Computed values

Task: estimate the PBEsol ΔSCF on r²SCAN geometries result for the point defect Ir_Ga in GaP (charge +2, atom: P with 1 Ir at 2.27 Å and 3 Ga at 2.43 Å, 2.3 Å from the defect) (remark: such values missed their lab check, which had only other elements; one k-point can split like atoms by about 0.3 eV; less sure, as charge may have moved towards the hole).
Answer: P 2p core-level binding energy shift from the defect-free crystal 0.95 eV

Task: estimate the r²SCAN ΔSCF result for La on Hf's site next to P on Si's site in HfSiO4 [I41/amd] (charge 0, atom: P with 4 O at 1.53 to 1.55 Å, part of the defect) (remark: such values missed their lab check, which had only other elements).
Answer: ΔEB(P 2p) relative to P_Si (q = +1) -0.48 eV, initial-state P 2p binding-energy shift with respect to the P_Si defect with charge +1 -0.51 eV and final-state contribution to the P 2p core-level shift relative to P on the Si site in charge state +1 0.03 eV